Computed values

Formula & Space group & Case & Method & Remark & Surface energy [J/m2] \\
\hline
BaCaCdAsBi (100) & Cmc2$_{1}$ & film thickness 9.1 Å & SG4 & doubtful: it includes the strain energy of another functional's geometry & 0.66 \\
ZnCu$_{2}$Sc$_{2}$ (100) & P4/mbm & film thickness 7.0 Å & mBEEF & doubtful: it includes the strain energy of another functional's geometry & 1.44 \\